Formula; Space group; System; Theory; Remark; Surface energy σ [J m-2]
Nb3IrPt2; P4/mmm; (110) surface, 7.9 Å film; r2SCAN+SOC; doubtful: it includes the strain energy of another functional's geometry; 2.69
Pd2Au2Cu; C2/m; (110) surface, 14.1 Å film; EAM (force field); -; 1.54
nickel copper germanide (Ni₂CuGe₄); R3̄m; (101̄1) slab, 9.8 Å film; BEEF-vdW; doubtful: it includes the strain energy of another functional's geometry; 0.83
V-W-Mo compound V₃W₂Mo₃; Immm; (100) slab, 4.6 Å film; DFT-PBEsol; -; 3.65
Ta8Au; I4/mmm; (001) surface, 6.8 Å film; EAM (force field); -; 2.14
tantalum niobium carbide (TaNb₃C₂); Pmn2₁; (100) slab, 4.6 Å film; r2SCAN+rVV10; -; 3.49
Mo-Co-Al compound MoCo₃Al₂; P4/mmm; (101) slab, 7.9 Å film; DFT (LDA); doubtful: it includes the strain energy of another functional's geometry; 3.17
Rh-Co compound RhCo₄; I4/mmm; (001) slab, 8.7 Å film; DFT (r2SCAN); -; 2.44
Zr-Cu-Ga compound Zr₄CuGa; P4/mcc; (101) slab, 4.1 Å film; MACE-MPA-0 (machine-learned potential); -; 1.56
In-Ga-Al compound InGa₄Al; C2/m; (100) slab, 6.8 Å film; DFT (r2SCAN); -; 0.42
Y3Fe2B2N3; I4/mmm; (100) surface, 5.1 Å film; vdW-DF2; doubtful: it includes the strain energy of another functional's geometry; 2.08
Ti6InSb2; P-62m; (10-10) surface, 18.8 Å film; r2SCAN-L; doubtful: it includes the strain energy of another functional's geometry; 1.56
La3Pt2NiIn3; P-62m; (10-10) surface, 13.1 Å film; hybrid DFT (HSE06); doubtful: it includes the strain energy of another functional's geometry; 1.17
Ca₃Ag₃AsSb₂(101̄0) surface; P6̄2m; 19.0 Å film; PET-OMat-S (machine-learned potential); -; 0.70
rutile MgF2; P42/mnm; (101) surface, 12.8 Å film; r2SCAN+D4; -; 0.98
Ca-Pd-Cu-Al compound Ca₂PdCuAl₄; Amm2; (010) slab, 6.2 Å film; MACE-MPA-0 (machine-learned potential); -; 1.05